1. hydroxylated monoclinic ZrO₂ (1̄11) facet with 4.5 μ-OH groups per nm², surface O atom (bonded to Zr, and to Zr of the adsorbate; accepting an H bond from O; 0.3 Å above the adsorbate-free surface's top heavy atom) beside the adsorbed product of the step O-Zr(C5H5)(NMe2)2* → O-Zr(C5H5)(NMeCH2)* + HNMe2 (earlier: ZrCp(NMe2)3 binds at O-H and loses NMe2 as HNMe2), coverage 0.75 per nm²: r2SCAN+rVV10 (remark: the product may have lower forms) bond length d(O-Zr) 2.00 Å, interatomic distance of the O-Zr bond (substrate to adsorbate) 1.98 Å, acceptor···H separation in the H bond accepted from O–H 1.95 Å